Computed values

[HSE06+D3(BJ)//r2SCAN+rVV10] Mg_6 on clean α-Al₂O₃(0001), without surface reaction (remark: the same calculation in r2SCAN+rVV10 missed its lab check; the flat form isn't level): energy of the heaped or upright form less the flat-lying form = 0.48 eV